crystal & system & method & remark & log10 of the site-normalized net reaction rate in s⁻¹ at 150 °C, with competing channels neglected & log10 of the site-normalized net reaction rate in s⁻¹ at 250 °C, with competing channels neglected & log10 of the site-normalized net reaction rate in s⁻¹ at 350 °C, with competing channels neglected \\
\hline
OH/H-terminated Si(100)-(2×1) (one of each per dimer, all OH on the same side of the dimer row) & reaction O-[C3H9Si]* + Hf(NMe2)4 → O-Hf(NMe2)3* + [C3H9Si]NMe2 (Hf(NMe2)4 = tetrakis(dimethylamido)hafnium) at a full inhibitor layer of (dimethylamino)trimethylsilane (bound by SiMe3(NMe2) + H* → SiC3H9* + C2H7N; 3.4 per nm²), in-plane cell area 1.18 nm², pressure of the gas 10 Pa & transition-state theory on optB88-vdW//r2SCAN+rVV10 & not checked against measurements; from a constrained structure, not a true saddle; the final products' energy is unknown; with estimated vibrations & -50.4 & -41.8 & -35.9 \\